Task: estimate the r2SCAN result for AsSc₂Si [No. 63].
Answer: bare intraband plasma frequency ħω_p 2.83 eV, lowest principal unscreened plasma frequency 2.31 eV, lowest plasmon frequency 16.94 eV, αs (opaque sample) 55 %, T_vis of a 10 nm film 28 % and spectral width of the hyperbolic regime 0.00 eV